When S(O)-Fᵢ in α-quartz SiO₂ (charge -1, atom: Si with 3 O at 1.63 to 1.65 Å, 1 F at 1.68 Å and 1 S at 2.30 Å, 1.7 Å from the defect) is calculated with r2SCAN meta-GGA, the Bader charge of Si (ground state) is 3.19 e and the change in the Bader charge of Si (from the perfect crystal) is -0.04 e.